AgMg5Se6 [C2/m]
functional: r²SCAN
states at the Fermi level: 0.44 per eV per atom

MgAg6Zn8 [R-3]
functional: r²SCAN
states at the Fermi level: 0.30 per eV per atom

Sc6InSi2 [Immm]
functional: r²SCAN
states at the Fermi level: 0.68 per eV per atom

CoPt12Zn3 [P4/mmm]
functional: r²SCAN
states at the Fermi level: 0.76 per eV per atom

LiCe2NiS5 [Cmc21]
functional: r²SCAN
states at the Fermi level: 0.77 per eV per atom

SrMg2 [Imma]
functional: r²SCAN
states at the Fermi level: 0.63 per eV per atom

Cr5Fe3 [Cmmm]
functional: r²SCAN
states at the Fermi level: 0.39 per eV per atom

LaY2AcSe4 [P2/m]
functional: r2SCAN+rVV10
states at the Fermi level: 0.45 per eV per atom

SrNiSi2 [R-3m]
functional: r²SCAN
states at the Fermi level: 0.29 per eV per atom

MoNi2Pt6 [C2/m]
functional: r²SCAN
states at the Fermi level: 0.87 per eV per atom

Rb3PaPu2Se6 [C2/m]
functional: r2SCAN+rVV10
states at the Fermi level: 0.80 per eV per atom

Co5Ni [Cmmm]
functional: r²SCAN
states at the Fermi level: 0.83 per eV per atom

CaY2AlN [P4/mmm]
functional: r²SCAN
states at the Fermi level: 0.11 per eV per atom

Y6FeBi2 [P-62m]
functional: r2SCAN+rVV10
states at the Fermi level: 0.63 per eV per atom

YBi2WO8 [Cmmm]
functional: r²SCAN
states at the Fermi level: 0.29 per eV per atom

MoCr7 [R-3m]
functional: r²SCAN
states at the Fermi level: 0.15 per eV per atom

ScMg2Pt [F-43m]
functional: r²SCAN
states at the Fermi level: 0.68 per eV per atom

Rb3Pb2CeSe6 [C2/m]
functional: r2SCAN+rVV10
states at the Fermi level: 0.56 per eV per atom

Ti4NiIr [P4/mmm]
functional: r²SCAN
states at the Fermi level: 0.57 per eV per atom

LaCo12B6 [R-3m]
functional: r²SCAN
states at the Fermi level: 0.53 per eV per atom

ScCu8Au3 [P3m1]
functional: r²SCAN
states at the Fermi level: 0.34 per eV per atom

NiPt9In2 [P4/mmm]
functional: r²SCAN
states at the Fermi level: 0.82 per eV per atom

VMo5 [Cmmm]
functional: r²SCAN
states at the Fermi level: 0.49 per eV per atom

YMgPd5As2 [P4/mmm]
functional: r²SCAN
states at the Fermi level: 0.26 per eV per atom